Calculated properties

α-cristobalite SiO2(101) with 4.9 single silanols per nm², etch step (*O)3Si(NH2) + HF(g) + H2O(g) → (*O)2SiF(NH2) + *OH + H2O(g) (HF breaking the Si-O back bond, with H2O as the proton's relay), 1.63 nm² cell
functional: r2SCAN+rVV10
remark: a proton is already shared or passed in the adsorbed state; other bonds change too
ZPE correction to E$_a$ (adsorbed state → TS): 0.05 eV
ΔZPE for co-adsorption of both molecules prior to reaction: 0.17 eV